Simulation summary

Within harmonic transition-state theory on RPBE//rev-vdW-DF2, the reaction NH2NH* → NH2N* + H* on Ru(10-15) is found to have a log10 of the forward rate constant in s⁻¹ at 200 °C of 5.2, a log10 of the forward rate constant in s⁻¹ at 300 °C of 6.9, a log10 of the forward rate constant in s⁻¹ at 400 °C of 8.1 and a log10 of the reverse rate constant in s⁻¹ at 300 °C, per site at unit coverages of 5.4.

Within harmonic transition-state theory on optB88-vdW//rev-vdW-DF2, the reaction CH3CN* + O* → CH2CN* + OH* on Mo(110) (remark: the same calculation in rev-vdW-DF2 missed its lab check on barriers) is found to have a log10(k_f/s⁻¹) at 200 °C, per site at unit coverages of -6.6, a log10(k_f/s⁻¹) at 300 °C, per site at unit coverages of -3.2, a log10(k_f/s⁻¹) at 400 °C, per site at unit coverages of -0.8 and a log10 of the reverse rate constant in s⁻¹ at 300 °C, per site at unit coverages of 8.9.